First-principles data

| Compound | Theory | Remark | log10 of the forward rate coefficient in s⁻¹ at 200 °C | log10 of the forward rate coefficient in s⁻¹ at 300 °C | log10 of the forward rate coefficient in s⁻¹ at 400 °C | log10 kb (s⁻¹ per site, unit coverages) at 300 °C |
|---|---|---|---|---|---|---|
| transfer of the cyclic CCHCHCHCHCH ligand from adsorbed Mo(cyclo[CCHCHCHCHCH])(C6H6) to the Mo(110) surface, giving Mo(C6H6)* and cyclo[CCHCHCHCHCH]* | harmonic transition-state theory on rev-vdW-DF2 | this method missed its lab check on barriers; the barrier may be too low, as DFT didn't follow the whole path; the barrier may be far too high, as the path may not begin at the reactant's lowest pose | 1.5 | 3.6 | 5.1 | 6.6 |
| CHCHC* → CHC* + CH* on Ru(10-11) | harmonic transition-state theory on r2SCAN+rVV10//rev-vdW-DF2 | the same calculation in rev-vdW-DF2 missed its lab check on barriers | 7.4 | 8.4 | 9.1 | 1.0 |